formula	space group	system	functional	work function [eV]
Ni5As	C2/m, monoclinic	(110)-oriented surface, slab thickness = 4.1 Å	HSE06	4.87